DFT results

formula  space group  case  functional  substitution energy E_sub [eV]
HfFeRhIn  F-43m  point defect Si_In, 1-in-8 replacement  SevenNet-l3i5 (machine-learned potential)  -0.94